First-principles data

According to rev-vdW-DF2, atomic H adsorbed on Si-terminated tetragonal WSi2(112) precovered with 12.1 F per nm² (1.24 nm² cell) (remark: the surface itself rearranges; the layer has a lower arrangement that the search missed; the search may have missed a lower arrangement of the layer; may include a further rebuilding of the surface) has a closest H(ads)–Si(surf) contact of 1.55 Å.